According to HSEsol, PtNiSi (platinum nickel silicide) (space group P3m1, #156) (uniaxial strain ε = +2.4% along [1-100]) has an average DOS within approximately ±0.2 eV of the Fermi level of 0.302 states/eV per atom, a strain energy per atom of 3.149 meV atom⁻¹ and a uniaxial stress (+ tensile, − compressive) of 2.871 GPa.
According to DFT (LDA), TlPSSe2 (space group Immm) (remark: doubtful: it relaxed to a cell whose proportions differ from the given one's by over 8%) has a conduction-band effective mass of 0.52 m_0.
According to r²SCAN+D4, CaF2 (calcium fluoride) (space group Fm-3m, #225) (under uniaxial strain of +2% in the [110] direction, other dimensions fixed) has a static dielectric constant of 7.5. When unstrained CaF2 (fluorite, Fm-3m) is measured, the static permittivity is 6.81.
According to DFT (PBEsol), intermetallic Mo4Al3 (space group P6/mmm, #191) has a volume per atom of 14.7 Å^3/atom.